Pd$_6$Tl$_3$K$_4$Se$_{12}$I in R3, No. 146 by DFT-HSE06 -> ΔE$_f$ -0.67 eV per atom
ThHgTeO$_6$ in P2$_1$2$_1$2$_1$, No. 19 by DFT-PBEsol -> ΔE$_f$ -1.80 eV per atom
SnPd$_6$Mg$_3$ in P4/mmm, No. 123 by DFT-PBEsol -> ρ$_{ph}$(300 K) along the most conductive axis 16.05 uOhm cm, ratio of the largest to the smallest principal resistivity 1.57, electron-phonon resistivity at 77 K in the Ziman approximation 3.73 uOhm cm, temperature coefficient of the phonon-limited resistivity at room temperature 0.348 % per K, Drude relaxation time at room temperature 19.1 fs, Drude plasma frequency ω$_p$ from PBEsol 3.74 eV
NiNb$_4$Zr$_4$ in C2/m, No. 12 by DFT-r2SCAN -> average volume per atom 19.4 Å³/atom
Ti$_2$MgN$_3$ in C2/m, No. 12, double counting: following, bands: r2scan, kelvin: 600, wavelength: 633 by r2SCAN+DMFT at 600 K with no U on the anions, paramagnetic, from the conductivity under 0.5 eV -> plasma energy ħω_p from σ$_1$(ω) below 0.5 eV in dynamical mean-field theory 4.31 eV
Al$_2$CuSi$_2$As$_5$ in C2, No. 5 by DD-RSH-CAM with spin-orbit coupling -> computed VBM–CBM gap 0.96 eV
Na4ZnGa12P10 in I-43m by DFT-r2SCAN -> total magnetic moment per atom 0.00 μB/atom
Ca2Cu9Au in P-6m2 by DFT-r2SCAN -> average volume per atom 15.3 Å³/atom